{"formula": "reaction HCl* + O* → OH* + Cl* on Al-terminated θ-CuAl2(001) precovered with 13.7 O per nm²", "case": "supercell area of 1.46 nm²", "xc": "rev-vdW-DF2", "remark": "the layer has a lower arrangement that the search missed; the saddle has no imaginary mode on a rigid slab; the surface itself rearranges; the layer rearranges into a higher form than its reference, and a lower one may exist; may include a further rebuilding of the surface", "breaking Cl-H bond distance at the TS [Å]": 1.41, "forming H-O bond distance at the TS [Å]": 1.60, "q_ads(TS), net Bader charge [e]": -1.74}
{"formula": "amorphous In-Zn-O with In:Zn = 2:1", "case": "Zn atom (bonded to 4 O at 1.86 to 2.09 Å), defect-free, melt-quenched sample 6", "xc": "r2SCAN with semicore states", "remark": "such values missed their lab check; a learned potential made the glass", "electric quadrupole interaction constant C_Q(⁶⁷Zn) [MHz]": 26.3}
{"formula": "a-SiO₂ functionalized with OH at 4.1 groups/nm²", "case": "surface O atom (bonded to H and Si, and to Al of the adsorbate; 0.5 Å below the adsorbate-free surface's top heavy atom) beside the adsorbed product of the step O-H* + O-AlBr2* → (O)2AlBr* + HBr (earlier: AlBr3 monomer binds at O-H and loses Br as HBr), θ = 0.69 nm⁻²", "xc": "PBEsol ΔSCF on r2SCAN+rVV10 geometries", "remark": "its lab check passed, but had no case like this; one small patch, and a learned potential made the glass; the surface is metastable, as it has a lower form; the product may have lower forms", "O 1s BE (vs. E_vac of the adsorbate-free surface, one-point calibration to experiment) [eV]": 540.18, "O 1s binding energy shift relative to the substrate peak [eV]": 2.02}
{"formula": "cubic purple plague (AuAl₂)", "sg": "Fm3̄m", "case": "Ga diffusion via vacancies, substitutional on the Al site, paired with V_Al", "xc": "optB86b-vdW on r2SCAN geometries", "remark": "not checked against measurements", "solute–vacancy binding energy (positive = attractive) [eV]": 0.08}
{"formula": "aqueous-phase reaction of HF, aided by H₃O⁺, with the silicon nitride model compound SiF₃-NHSiF₃ to break the Si–N bond", "case": "1 M pre-complexed etchant, +3 explicit H2O, associative route", "xc": "PBE0-D3(BJ)/SMD//B3LYP-D4", "remark": "this method missed its lab check; the change with temperature is unreliable; rough, as its top isn't a saddle; ωB97M-V's Si-N barriers are far below those from measured etch rates", "log10 k (Eyring, per bond, k in s⁻¹, 80 °C, 1 M preassociated etchant)": 6.8}
{"formula": "dissociation of adsorbed MoO₂I₂ into adsorbed MoO₂I and I on Mo/Si-terminated tetragonal MoSi₂(110)", "xc": "optB88-vdW//rev-vdW-DF2", "remark": "the same calculation in rev-vdW-DF2 missed its lab check; it probably has a faster way to split", "E_TS − E_IS, with the adsorbed reactant as initial state [eV]": 0.16, "E_TS relative to the gas-phase reactant [eV]": -4.25}
{"formula": "O diffusion along the Σ9 (221)[1-10] symmetric tilt grain boundary in bcc W", "xc": "r2SCAN", "remark": "this method missed its lab check", "sum of migration energy along [11̄0] and any defect formation energy [eV]": 1.55, "sum of migration energy along [114̄] and any defect formation energy [eV]": 1.55, "activation energy in the easiest direction minus the bulk value [eV]": 1.38, "Q_gb − Q_v + E_seg (minimum over directions, E_seg < 0 for segregation) [eV]": -2.15}
{"formula": "Ge(111), with one H on each top Ge atom", "case": "ordered monolayer of the alkene C14H28 (Ge-H* + R-CH=CH2 → Ge-CH2CH2R*, R = dodecyl), 3.61 molecules per nm², 1 per cell", "xc": "BEEF-vdW on rev-vdW-DF2 geometries", "remark": "this kind of calculation missed its lab check; such changes were mostly too negative", "ΔΦ (vacuum level shift, no band bending) [eV]": -0.73}
{"formula": "β-Si3N4(0001) with 6.0 NH2 and 6.0 NH per nm²", "case": "band of the twist of CH2 bonded to C and Si (mixed with the rock of CH3 bonded to C; the lower in wavenumber of 2 such; one mode per cell) at the reacting site after the step N-H* + Si(nPr)Cl3 → N-Si(nPr)Cl2* + HCl, 1.5 nm² cell", "xc": "rev-vdW-DF2", "remark": "not checked against measurements; the product may have lower forms", "out-of-plane IR intensity per cell [km/mol]": 18}
{"formula": "bare Ir(111)", "case": "band of the antisymmetric C-H stretch of CH3 bonded to N (the 3rd highest in wavenumber of 3 such; 2 modes per cell) at the reacting site after the step Ti(NMe2)4 → Ti(NMe2)3* + NMe2*, 1.0 nm² cell", "xc": "r2SCAN+rVV10", "remark": "such values missed their lab check in r2SCAN+rVV10; the product may have lower forms", "lower end of the band's harmonic frequency range [cm-1]": 2952, "ω_harm (highest mode of the band) [cm-1]": 2960}
{"formula": "the aqueous cleavage of the Y-O bond of Y(OH)F(H2O)-OY(OH)2(H2O) (a cluster model of Y2O3) by HF", "case": "3 further explicit waters, etchant at 1 mol/L, a path on which the metal first binds the new group", "xc": "PBE0-D3(BJ)/SMD//B3LYP-D4", "remark": "this method missed its lab check; the metal has fewer neighbors than in many solids, so may react far more easily than its film; the metal may hold too few waters; ωB97M-V's barriers on metals are below measured ones; forms with a further bridge, which can be much lower, were left out", "ΔG‡(25 °C, largest rise from reactants or any earlier minimum) [kJ/mol]": 24.4, "log10 of the per-bond transition state theory rate in s⁻¹ at 25 °C in 1 M etchant": 8.5}
{"formula": "vapor-phase protolysis MoO₂Br₂ + CH₃C(O)OH -> MoO₂(CH₃C(O)O)Br + HBr", "xc": "ωB97M-V//ωB97X-D3(BJ)", "remark": "this method missed its lab check on activation energies", "enthalpy of the singlet transition state relative to the separated reactants at 298 K [kJ/mol]": 26.6}
{"formula": "amorphous In-Zn-O with In:Zn = 5:1", "case": "In atom (bonded to 6 O at 2.05 to 2.39 Å), defect-free, melt-quenched sample 6", "xc": "r2SCAN with semicore states", "remark": "such values missed their lab check, which had only other elements; a learned potential made the glass", "¹¹⁵In nuclear quadrupole coupling constant (C_Q) [MHz]": -175}
{"formula": "InGaZnO₄ (amorphous, surface OH: 6.9 nm⁻²)", "case": "band of the bend of OH bonded to Ga and In (mixed with the antisymmetric deformation of SiH3 bonded to O; the higher in wavenumber of 2 such; 2 modes per cell) at the reacting site before the step O-H* + O-SiH3* → (O)2SiH2* + H2 (earlier: SiH3(NiPr2) binds at O-H and loses NiPr2 as HNiPr2), 1.2 nm² surface cell", "xc": "rev-vdW-DF2", "remark": "not checked against measurements; one small patch, and a learned potential made the glass", "out-of-plane IR intensity per cell [km/mol]": 23}
{"formula": "rhombohedral LAO", "case": "Sr-Sr pair (Sr_La–Sr_La), most favourable atomic arrangement for each defect charge", "xc": "r2SCAN", "remark": "the pair may not be bound; one charge would lose its carrier to a band; not checked against measurements", "transition level (0/2-) above E_v [eV]": -0.43}
{"formula": "ordered Hf₀.₅Zr₀.₅O₂", "sg": "P1̄", "case": "interstitial Pt atom (Ptᵢ), chemically ordered alloy", "xc": "r2SCAN with HSE06 band edges", "remark": "a lower state may be missing; spin-orbit coupling matters here, and is left out; less sure for a partly filled d or f shell; the host's gap may be too narrow", "transition level (2+/0) above E_v [eV]": 3.27, "transition level (2+/0) below E_c [eV]": 2.11, "transition level (0/2-) above E_v [eV]": 4.18, "transition level (0/2-) below E_c [eV]": 1.19}
{"formula": "uncovered (111) face of rhodium", "case": "band of the symmetric C-H stretch of CH3 bonded to Al (one mode per cell) at the reacting site after the step AlMe3 → AlMe2* + Me*, 1.0 nm² surface cell", "xc": "PBEsol", "remark": "such values missed their lab check in r2SCAN+rVV10; the product may have lower forms", "band position (harmonic approximation) [cm-1]": 2946}
{"formula": "ligand redistribution WH(O)Cl₃(g) + BH₃(g) → WH₂(O)Cl₂(g) + BH₂Cl(g)", "xc": "ωB97X-D3(BJ)", "entropy change of the reaction at 298 K and 1 bar [J/(mol K)]": 18.1, "zero-point energy correction to the reaction enthalpy [kJ/mol]": 3.7}
{"formula": "uncovered (110) face of molybdenum", "case": "C atom (bonded to H and 2 C, and to Mo of the surface; C-C 1.43 to 1.45 Å, C-surface Mo 2.20 Å; one of 2 alike) of intact adsorbed SiPh(OMe)3, θ = 0.65 nm⁻²", "xc": "r2SCAN on r2SCAN+rVV10 geometries", "ground-state QTAIM charge of C [e]": -0.15, "Q_Bader of C (final state, incl. core-hole charge) [e]": -1.27, "increase in the adsorbate's Bader electron population with the core hole (an overestimate of the charge transfer)": 0.86}
{"formula": "Si substituting for Ni at the Σ5 (310)[001] symmetric tilt grain boundary in fluorite NiSi2", "case": "substituting for Ni 0.9 Å from the boundary plane, one antisite atom per 0.92 nm²", "xc": "r2SCAN", "remark": "not checked against measurements", "energy change on moving the solute from a substitutional site in bulk NiSi₂ to the segregation site [eV]": -0.64}
{"formula": "CH₃CH₂OH* → CH₃CHOH* + H* step on ruthenium(0001) carrying 1.9 preadsorbed 1,3-cyclohexadiene (chd) molecules per nm²", "case": "1.59 nm² cell, chd: 1,3-cyclohexadiene", "xc": "optB88-vdW//rev-vdW-DF2", "remark": "the same calculation in rev-vdW-DF2 missed its lab check on clean surfaces' barriers", "E_TS − E_IS, with the adsorbed reactant as initial state [eV]": 0.84, "activation barrier for the back reaction starting from separately adsorbed products [eV]": 0.91}
{"formula": "one Nb solute atom at a substitutional site 5.2 Å under the FM Ni(100) surface", "xc": "BEEF-vdW on rescaled rev-vdW-DF2 geometries", "remark": "the same calculation in rev-vdW-DF2 missed its lab check on pure metals", "Nb_Ni defect formation energy (μ_Nb from solid Nb, μ_Ni from ferromagnetic bulk Ni) [eV]": -0.68}
{"formula": "β-gallium(III) oxide", "sg": "C2/m", "case": "vacancy-In pair (Va_O–In_Ga), charge +1, spin 1/2, on the Ga site with 4 O at a mean 1.84 Å and the O site with 3 Ga at a mean 1.91 Å, about Cs symmetry, nucleus: Ga with 5 O at 1.90 to 2.03 Å, 3.31 Å from the atom with the most spin, mean of 2 alike", "xc": "PBEsol on HSE06 geometries", "remark": "this charge is never the stable one", "C_Q(⁶⁹Ga) [MHz]": 23.0, "site spin magnetisation (Voronoi-cell integration) [electrons]": 0.060}
{"formula": "amorphous Ga-Zn-O with Ga:Zn = 1:5", "case": "O atom (bonded to 3 Zn; 3.52 Å from the defect) at an O vacancy holding two H (charge +2; as one H on metal and a hydroxyl; the missing O was bonded to 4 Zn; nearest metals Zn at 1.9 Å, Zn at 1.9 Å, Zn at 2.3 Å, Zn at 2.9 Å and Zn at 3.1 Å)", "xc": "HSE06 on r2SCAN geometries", "remark": "such values missed their lab check; a learned potential made the glass", "electric quadrupole coupling constant C_Q of the O-17 nucleus [MHz]": 4.43}